r²SCAN predicts that a W_Ta center (6-fold site) in Ta3AlC2 MAX phase (5.56% W substitution) has an average DOS within approximately ±0.4 eV of the Fermi level of 0.205 states/eV per atom.
PBE predicts that Na4CrSO8 (Amm2) (remark: doubtful) has an electron effective mass m* of 4.26 m_0.